DFT results

When an O atom (bonded to 1 In and 3 Zn; 2.94 Å from the defect) at an O vacancy (charge +2; the missing O was bonded to 2 In and 1 Zn; nearest metals In at 2.3 Å, Zn at 2.4 Å, In at 2.6 Å, Zn at 2.9 Å and In at 3.1 Å) in a-In–Ga–Zn–O with cation ratio In:Ga:Zn = 4:1:1 is calculated with r2SCAN meta-GGA (remark: such values missed their lab check; a learned potential made the glass), the C_Q (e²qQ/h) of ¹⁷O is -0.90 MHz and the η (EFG) is 0.71.
We ran HSE06 on r²SCAN geometries on an O atom (bonded to 2 In and 2 Ga; 3.69 Å from the defect) at an O vacancy holding one H (charge -1; as H on metal; the missing O was bonded to 2 In and 2 Ga; nearest metals Ga at 1.9 Å, In at 2.1 Å, In at 2.2 Å, Ga at 2.3 Å and Ga at 3.6 Å) in amorphous In-Ga mixed oxide with a molar In-to-Ga ratio of 1:1 (remark: such values missed their lab check; a learned potential made the glass; metals trap two of the electrons, and in HSE06 such forms are almost never as stable as charge +1) and found that its C_Q (e²qQ/h) of ¹⁷O is -2.47 MHz.
We ran HSE06 on r²SCAN geometries on an O atom (bonded to 2 Ga and 2 Zn at 1.89 to 2.25 Å) in amorphous Ga-Zn oxide (Ga:Zn = 2:1) (defect-free, quenched sample 6) (remark: such values missed their lab check; a learned potential made the glass) and found that its C_Q (e²qQ/h) of ¹⁷O is 2.86 MHz.
When an O atom (bonded to 1 In and 3 Zn at 1.97 to 2.19 Å) in amorphous In-Zn oxide (In:Zn = 1:2) (defect-free, quenched sample 3) is calculated with r2SCAN meta-GGA (remark: such values missed their lab check; a learned potential made the glass), the C_Q (e²qQ/h) of ¹⁷O is -2.19 MHz and the η (EFG) is 0.65.
We ran r2SCAN meta-GGA on an O atom (bonded to 1 Ga and 2 Zn; 2.89 Å from the defect) at an O vacancy with one H 2.2 Å away (charge -1; as H on metal; the missing O was bonded to 2 Ga and 2 Zn; the metals nearest to the vacant site are Ga at 1.4 Å, Ga at 1.6 Å, Zn at 2.1 Å, Zn at 2.6 Å and Zn at 2.7 Å) in amorphous Ga-Zn oxide (Ga:Zn = 1:1) (remark: such values missed their lab check; a learned potential made the glass; metals trap two of the electrons) and found that its C_Q (e²qQ/h) of ¹⁷O is -4.25 MHz and its η (EFG) is 0.65.
When an O atom (neighbours In at 2.10 Å (which has 5 O), In at 2.13 Å (5 O), In at 2.20 Å (5 O); 2.62 Å from the defect) at an O vacancy holding one H (charge +1; as H on metal; the missing O was bonded to 4 In; nearest metals In at 2.1 Å, In at 2.2 Å, In at 2.4 Å, In at 2.8 Å and Zn at 3.7 Å) in amorphous In-Zn oxide (In:Zn = 2:1) is calculated with HSE06 on r²SCAN geometries (remark: such values missed their lab check; a learned potential made the glass; the structure isn't a minimum in HSE06), the C_Q (e²qQ/h) of ¹⁷O is 4.66 MHz and the η (EFG) is 0.43.
When an O atom (bonded to 4 In; 2.44 Å from the defect) at interstitial H (charge -1; as a hydroxyl; nearest metals In at 2.6 Å, In at 2.7 Å, In at 2.7 Å, In at 2.9 Å and In at 2.9 Å) in non-crystalline In$_{2}$O$_{3}$ is calculated with r2SCAN meta-GGA (remark: such values missed their lab check; a learned potential made the glass; metals trap two of the electrons, and in HSE06 such forms are almost never as stable as charge +1; includes a lasting rearrangement of the glass), the C_Q (e²qQ/h) of ¹⁷O is 4.52 MHz and the η (EFG) is 0.32.
We ran HSE06 on r²SCAN geometries on an O atom (bonded to 1 In and 2 Ga at 1.85 to 2.21 Å) in a-In–Ga–Zn–O with cation ratio In:Ga:Zn = 3:1:1 (sample 6, generated by quenching, no defect introduced) (remark: such values missed their lab check; a learned potential made the glass) and found that its C_Q (e²qQ/h) of ¹⁷O is 3.49 MHz.
When an O atom (bonded to 3 Ga; 2.61 Å from the defect) at interstitial H (charge -1; as H on metal; nearest metals Ga at 1.5 Å, Zn at 2.1 Å, Ga at 2.5 Å, Ga at 2.8 Å and Ga at 2.9 Å) in amorphous Ga-Zn mixed oxide with a molar Ga-to-Zn ratio of 5:1 is calculated with HSE06 on r²SCAN geometries (remark: such values missed their lab check; a learned potential made the glass; usually not the lowest form at this charge), the C_Q (e²qQ/h) of ¹⁷O is 5.33 MHz.
When an O atom (bonded to 1 Ga and 3 Zn; 3.77 Å from the defect) at an O vacancy holding one H (charge +1; as H on metal; the missing O was bonded to 1 Ga and 3 Zn; nearest metals Zn at 1.6 Å, Ga at 2.3 Å, Zn at 2.5 Å, Ga at 3.0 Å and Zn at 3.2 Å) in amorphous In-Ga-Zn oxide (In:Ga:Zn = 1:3:6) is calculated with r2SCAN meta-GGA (remark: such values missed their lab check; a learned potential made the glass), the C_Q (e²qQ/h) of ¹⁷O is -3.14 MHz and the η (EFG) is 0.49.
We ran LAK on r²SCAN geometries on an O atom (bonded to 2 In and 2 Zn; 3.18 Å from the defect) at an O vacancy holding one H (charge -1; as H on metal; the missing O was bonded to 1 In and 2 Zn; nearest metals Zn at 1.7 Å, In at 1.9 Å, Zn at 2.0 Å, Zn at 3.1 Å and Zn at 3.4 Å) in amorphous In-Zn mixed oxide with a molar In-to-Zn ratio of 1:1 (remark: such values missed their lab check; a learned potential made the glass; it may ionize in a larger cell; metals trap two of the electrons, and in HSE06 such forms are almost never as stable as charge +1) and found that its C_Q (e²qQ/h) of ¹⁷O is 2.39 MHz.
We ran HSE06 on r²SCAN geometries on an O atom (bonded to 2 Ga and 1 Zn at 1.83 to 2.09 Å) in amorphous In-Ga-Zn oxide (In:Ga:Zn = 2:3:1) (defect-free, quenched sample 7) (remark: such values missed their lab check; a learned potential made the glass) and found that its C_Q (e²qQ/h) of ¹⁷O is 5.29 MHz.
We ran HSE06 on r²SCAN geometries on an O atom (bonded to 4 In at 2.12 to 2.30 Å) in a-In–Ga–Zn–O with cation ratio In:Ga:Zn = 10:1:1 (sample 6, generated by quenching, no defect introduced) (remark: such values missed their lab check; a learned potential made the glass) and found that its C_Q (e²qQ/h) of ¹⁷O is -1.70 MHz.
We ran HSE06 on r²SCAN geometries on an O atom (bonded to 2 In and 1 Ga; 2.99 Å from the defect) at an O vacancy holding two H (charge 0; as two H on metals; the missing O was bonded to 2 In and 1 Ga; nearest metals Ga at 1.9 Å, Ga at 2.7 Å, In at 2.9 Å, Ga at 3.2 Å and In at 3.3 Å) in amorphous In-Ga oxide (In:Ga = 1:2) (remark: such values missed their lab check; a learned potential made the glass) and found that its C_Q (e²qQ/h) of ¹⁷O is 5.69 MHz.
We ran HSE06 on r²SCAN geometries on an O atom (of a hydroxyl; neighbours Ga at 1.91 Å (which has 4 O), Zn at 1.93 Å (3 O); H at 0.994 Å; 0.99 Å from the defect) at two interstitial H from a split H2 (charge 0; as one H on metal and a hydroxyl; the metals nearest to either H are Zn at 1.6 Å, Ga at 2.5 Å, Zn at 2.5 Å, Ga at 3.2 Å and In at 3.7 Å) in low-density a-InGaZnO$_{4}$ (ρ = 4.75 g/cm³) (remark: such values missed their lab check; a learned potential made the glass) and found that its C_Q (e²qQ/h) of ¹⁷O is 6.08 MHz and its η (EFG) is 0.71.
When an O atom (bonded to 3 In and 1 Ga at 1.82 to 2.56 Å) in amorphous In-Ga mixed oxide with a molar In-to-Ga ratio of 2:1 (sample 5, generated by quenching, no defect introduced) is calculated with HSE06 on r²SCAN geometries (remark: such values missed their lab check; a learned potential made the glass), the C_Q (e²qQ/h) of ¹⁷O is 3.81 MHz.